Computed values

Crystal & Space group & Case & Functional & Mean lattice thermal conductivity in grains of 10 nm at 300 K by the Boltzmann equation in a learned potential, with one element's mass changed [W/(m K)] \\
\hline
LaAlSe$_3$ & Pnma, No. 62 & temperature: 300, grain: 10, mass of: Al, mass: 102.9 & Boltzmann equation in PET-MAD, on a structure that the potential relaxed and DFT didn't, with Al's mass set to 102.9 & 0.81 \\